First-principles data

Crystal & Symmetry & Functional & Result \\
\hline
Sc3Se4 & Cmmm & r²SCAN & volume 22.8 Å³/atom \\
GaAlSb2 & P-4m2 & Meep, on r²SCAN with the gap of HSE06 & efficiency of a flat lens's zone at 532 nm 11.2 % \\